Computed values

RbBeCl3 (Cmc21) by GGA-PBEsol (remark: without LO-TO splitting) → highest zone-center phonon frequency 628 cm⁻¹
MgO (Fm-3m), substitutional As on the Mg site (As(Mg)), 1/27 substitution by HSE → calculated widest gap near the Fermi level 3.683 eV, calculated gap between filled and empty levels 0.626 eV, net spin moment of the cell 1 μB, largest spin moment on one atom 0.375 μB [experiment: undoped MgO (rocksalt, Fm-3m): band gap 7.67 eV (direct)]
Sc4CNSe2 (P2/m), neutral C monovacancy (V(C)), 32-atom supercell, referenced to the pure elements by PET-OMAD-S (machine-learned potential) → formation energy 2.06 eV
Ca4AlSn3 (101) (I4/mcm), film thickness 5.3 Å by DFT-LDA → density of states within about 0.2 eV of the Fermi level 0.653 states/eV per atom
ordered Cd0.25Hg0.75S0.5Te0.5 (11-20) (R3m), film thickness 4.4 Å by GGA-PBEsol → electron affinity 3.95 eV
Ni3In (Pm-3m), substitutional Zr on the Ni site (Zr(Ni)), 1/24 substitution by r²SCAN → mean distance from the doped site to its 12 nearest neighbours 2.715 Å, change in volume per atom 2.880 %
Mg2Y3CrS8 (R-3m), neutral interstitial H atom (H(i)), 28-atom supercell, referenced to the pure elements by r²SCAN → formation energy 1.03 eV
TaNi4Ga (010) (C2/m), film thickness 11.7 Å by HISS → density of states within about 0.2 eV of the Fermi level 0.376 states/eV per atom
SrPtCuAs2 (P4/nmm) by N12 (remark: doubtful: it includes the strain energy of another functional's geometry) → formation energy -0.61 eV per atom
CdGeP2 chalcopyrite, substitutional Nb on the Ge site (Nb(Ge)), 1/8 substitution by BEEF-vdW → net spin moment of the cell 1 μB, largest spin moment on one atom 0.577 μB
UV2O6 (P-31m) by GGA-PBEsol → net magnetic moment 0.44 μB per atom
ordered Mg0.4Zn0.6S0.8Se0.2 (100) (I-4m2), film thickness 5.8 Å by optPBE-vdW (remark: doubtful: it includes the strain energy of another functional's geometry) → surface energy 0.63 J/m²
PtAg5, film, in (10-10) orientation,, ~13 Å thick ({11-20} of the parent hexagonal lattice), outermost Ag replaced by Cu by HISS → density of states within about 0.2 eV of the Fermi level 0.226 states/eV per atom
Sc4Pd2NiZn (R-3m), (11-20) surface, 11.5 Å film by GGA-PBEsol → density of states within about 0.2 eV of the Fermi level 0.801 states/eV per atom
Si5C7 (Pm), substitutional Sn on the Si site (Sn(Si)) (site 5 of 5), 1/20 substitution by HSE (remark: doubtful: it includes the strain energy of another functional's geometry) → substitution energy 3.68 eV
Ba2Pd3AgIn4 (C222) by r²SCAN+SOC → density of states within about 0.4 eV of the Fermi level 0.557 states/eV per atom